r2SCAN with HSE06 band edges predicts that Ge incorporated on the As sublattice (Ge_As) in Ga2Al2As2O9 [Pbam] (defect formation energy minimized over growth conditions) has a formation energy with Fermi level at valence band top (charge +1) of 0.39 eV.
r2SCAN + SOC gives Zr2MnRu5Si2 [P4/mbm] a magnetic anisotropy constant of 0.17 MJ/m³ and a magnetic anisotropy energy of 0.16 meV per magnetic atom.
r2SCAN gives Ti4TaMo [C2/m] a universal anisotropy index of 0.07.
r2SCAN gives YFeC [P42/mmc] a field gradient's asymmetry (Y) of 0.14, a field gradient's asymmetry (Fe) of 0.06 and a field gradient's asymmetry (C) of 0.19.
r2SCAN with HSE06 band edges gives F incorporated on the O sublattice (F_O) in MgO2 [Pa-3] (equilibrated with the crystal's decomposition phases) (remark: further charges may be stable) a formation energy with Fermi level at valence band top (charge 0) of 1.16 eV.
r2SCAN gives the 189Os Mössbauer spectrum of ScFeOs [Imma] a quadrupole coupling (Os) of -13.00 mm/s, a field gradient Vzz (Os) of -18.3 ×10²¹ V/m² and a field gradient's asymmetry (Os) of 0.32.
r2SCAN gives Ca2Pt2Ga [Immm] a field gradient Vzz (Pt) of -36.3 ×10²¹ V/m² and a field gradient's asymmetry (Pt) of 0.73.
r2SCAN + SOC predicts that Ti4FeRu3 [Pmmm] has a magnetic anisotropy constant of 0.0090 MJ/m³ and a magnetic anisotropy energy of 0.0063 meV per magnetic atom.
r2SCAN+rVV10 predicts that Cu3NbSe4(100)/SrTiO3(100) has a work of separation of 0.73 J/m² and an interface dipole of 0.30 eV.
r2SCAN+rVV10 shifted to the HSE06 gap predicts that KNaPt(CN)4·3H2O [Cc] has a refractive index at 589 nm of 1.71.
r2SCAN with HSE06 band edges gives Eu incorporated on the Ca sublattice (Eu_Ca) in Ca2MgO3 [P-3m1] (defect formation energy minimized over growth conditions) a formation energy with Fermi level in mid gap of 0.31 eV.
r2SCAN+U+rVV10 gives Mn(SO4)2 [P-1] an elastic constant (C24) of 5.0 GPa, an elastic constant (C25) of -0.2 GPa, an elastic constant (C26) of -1.3 GPa, an elastic constant (C34) of -4.2 GPa, an elastic constant (C35) of -7.8 GPa and an elastic constant (C36) of -1.0 GPa.
r2SCAN + SOC gives La2Mg2Co15 [R-3m] an orbital moments (spins along c, La) of -0.022 μB and an orbital moments (spins along a, La) of -0.024 μB.
r2SCAN gives Fe4Ni15Ir [P4/mmm] a field gradient Vzz (Ir) of -6.38 ×10²¹ V/m², a field gradient's asymmetry (Ir) of 0.00, a quadrupole coupling size (Ir) of 126 MHz and a highest NQR line (Ir) of 63.0 MHz.
r2SCAN gives Ag2GaAlO4 [P-3m1] a volume at 300 K of 11.62 Å³/atom, a density at 300 K of 6.72 g/cm³, a static bulk modulus of 164 GPa, a bulk modulus at 0 K of 159 GPa, a bulk modulus at 300 K of 157 GPa and a heat capacity at constant pressure at 300 K of 155.2 J/(mol K).
r2SCAN with HSE06 band edges predicts that a native O interstitial (O_i) in Ba3Ti2O7 [Fmm2] (defect formation energy minimized over growth conditions) (remark: further charges may be stable) has a formation energy with Fermi level at valence band top (charge +1) of 0.92 eV.